Calculated properties

Calculations on HgP₂ in I4₁22 with PET-MAD-S 1.6 (machine-learned potential) yield a bulk modulus of 42 GPa. Calculations on SSe₃SnV in Cm with r²SCAN+D3(BJ) yield a density of states within about 0.2 eV of the Fermi level of 0.273 states/eV per atom, a spin polarisation near the Fermi level of 56.85 % and a largest spin moment on one atom of 1.310 μB. Calculations on BaISbSr in R3m with optB88-vdW (remark: doubtful) yield an electron effective mass of 0.41 electron masses. With MACE-MPA-0 (machine-learned potential), we obtain for La₂LiS₈Y₃ in P1 a volume of 21.8 Å³ per atom. Calculations on AlHNaSb in P6₃mc with CAM-B3LYP yield an elastic constant C33 of 36.97 GPa, an elastic constant C44 of 11.20 GPa, a Poisson's ratio (Hill average) of 0.243, a longitudinal speed of sound in a polycrystal of 4.157 km/s, a transverse speed of sound in a polycrystal of 2.421 km/s and an elastic Debye temperature of 283.4 K. With DFT-HSE06, we obtain for H₅LiRb₄ in R-3m (remark: doubtful: the cell is unstable against strain in DFT) an elastic constant C11 of 1.71 GPa, an elastic constant C12 of 29.85 GPa, an elastic constant C13 of 7.19 GPa, an elastic constant C33 of 28.86 GPa and an elastic constant C44 of 10.16 GPa. Calculations on C₂MoSiTi₂ in P3m1 with HSE03 yield a computed band gap of 0.00 eV. Calculations on B₂CdO₆Pb in R-3 with SevenNet-0 (machine-learned potential) yield a volume of 11.8 Å³ per atom. Calculations on AuLaSn in F-43m with DFT (LDA) yield a formation energy of -0.91 eV per atom. Calculations on In₂N₄ScY in R-3m with DFT-PBEsol (remark: without LO-TO splitting) yield a highest zone-center phonon of 578 cm⁻¹. With DFT-PBEsol, we obtain for BiHMgRa in P3m1 a lowest optical phonon at the zone centre (negative if imaginary) of 67.58 cm⁻¹, a mean electronic relative permittivity of 10.46 and a long-wavelength refractive index (mean over directions) of 3.234. Calculations on LaLuO3 in P3m1 with DFT-PBEsol yield an elastic Debye temperature of 266.4 K. With HSE06+D3, we obtain for Ga4Te3Se in P3m1 (+1.5% shear strain between [0001] and [11-20]) a computed band gap of 1.10 eV. With DFT (LDA), we obtain for C₂Pd in Pa-3 a computed band gap of 0.00 eV. Calculations on BaCdSe₂ in P6₃/mmc with DFT-HSE06 yield a computed smallest direct gap of 1.923 eV. Calculations on SeTeZr in F-43m with PET-OMAD-S (machine-learned potential) yield a shear modulus (Hill average) of 19.45 GPa, a Young's modulus (Hill average) of 49.02 GPa, an elastic constant C11 of 55.17 GPa, an elastic constant C12 of 23.52 GPa, an elastic constant C44 of 22.33 GPa and a Poisson's ratio (Hill average) of 0.260. With HLE16, we obtain for Co₄P₄SSe₃ in R3 (remark: doubtful) an electron effective mass of 4.50 electron masses. With DFT-HSE06, we obtain for Al₂AsIn₂PSb₂ in Cm (-1.5% strain applied along the [100] axis) a computed smallest direct gap of 0.454 eV, an energy relative to the unstrained cell of 1.988 meV/atom and a uniaxial stress, positive in tension of -1.516 GPa. Calculations on SiGe7 in I-42m with PET-OMat-S (machine-learned potential) yield a formation energy of 0.01 eV per atom. Calculations on InNiRhSc in F-43m with LAK yield a density of states within about 0.2 eV of the Fermi level of 0.786 states/eV per atom and a mean Fermi velocity of 3.934 10⁵ m/s. Calculations on MoPd₄ in R-3m (-1.5% biaxial strain parallel to (0001)) with DFT-r2SCAN yield a lattice constant a of 2.722 Å, a lattice constant c of 34.32 Å, a density of 11.80 g/cm³, a mean distance to the nearest neighbour of 2.722 Å, a shortest distance from Mo to its first shell of neighbours of 2.722 Å and a longest distance from Mo to its first shell of neighbours of 2.727 Å. With DFT-r2SCAN, we obtain for Al₄CuMo₃ in P4/mmm a density of 6.540 g/cm³, a mean distance to the nearest neighbour of 2.705 Å, a lattice constant a of 3.839 Å, a lattice constant c of 7.912 Å and a mean distance from the Mo site to its 8 nearest neighbours of 2.743 Å. With DFT-HSE06, we obtain for Br₂Cl₄Rb₂Ti in I4/mmm a computed band gap of 3.11 eV. Calculations on Cd₂SSe₂Sn in P3m1 with DFT-HSE06 yield a computed band gap of 0.33 eV.